DFT results

Ti-doped polar orthorhombic Hf0.5Zr0.5O2 (Pca2₁) with Ti on 12.5% of cation sites, (111) film, -2% biaxial strain, one Hf14Zr14Ti4O64 SQS | r2SCAN+rVV10 | Z*(Ti), mean: 5.23 e | Z*(Hf), mean: 5.30 e | Z*(Zr), mean: 5.38 e | Z*(O), mean: -2.66 e